DFT results

Calculations on Cr7Ge in Pm-3 (+1% biaxial strain in the (001) plane, other dimensions held) with DFT (r2SCAN) yield a lowest zone-center optical phonon frequency (negative if imaginary) of 155.4 cm-1.